Calculated properties

Compound & Space group & Functional & Result \\
\hline
(010) orthorhombic GaKO$_{6}$Ti$_{2}$ surface & Cmcm, #63 & band alignment in G0W0 (on r²SCAN's bands) & G₀W₀ ionization energy (IE) of the lowest-energy facet 5.65 eV; E$_{vac}$ − E$_{CBM}$ (G0W0, most stable face) 0.14 eV \\
orthorhombic BBe$_{8}$Cl$_{3}$F$_{16}$ & Imm2, #44 & HSE06 & calculated E$_{gap}$ 6.5 eV \\